* MgScPdNi in F-43m, no. 216: OFR2 electronic density of states near the Fermi level (within about 0.4 eV) 0.611 states/eV per atom
* Mg2In5Bi in Pbam, no. 55: BEEF-vdW electronic density of states near the Fermi level (within about 0.4 eV) 0.449 states/eV per atom